First-principles data

r2SCAN+rVV10 predicts that NbFeNiGa [No. 119] has a net magnetization of 0.50 Bohr magnetons per atom.
PBE0 predicts that MnBeZn₂O₄ [No. 121] has a net magnetization of 0.62 Bohr magnetons per atom.